Calculated properties

r²SCAN predicts that Ti-for-Al substitution at the Σ5 (310)[001] symmetric tilt grain boundary in IrAl of CsCl type (areal solute density 1/0.85 nm⁻²) (remark: not checked against measurements) has a change in ideal work of separation per segregant atom, Rice-Wang thermodynamic model, segregant at its most favourable site on either fracture surface (negative if embrittling) of -0.08 eV, an areal change in separation energy caused by the solute, for the most favorable site on either fracture surface of -0.02 J/m² and a free surface segregation energy E$_{seg}$ (bulk IrAl substitutional reference, solute in its lowest-energy site on either fracture surface, exothermic negative) of -0.68 eV. PBEsol gives Al at the Σ11 (332)[1-10] symmetric tilt grain boundary in fcc Cu (one solute atom per 1.20 nm²) (remark: only its sign in r2SCAN was checked against measurements) a change in ideal work of separation per segregant atom, Rice-Wang thermodynamic model, segregant at its most favourable site on either fracture surface (negative if embrittling) of -0.01 eV.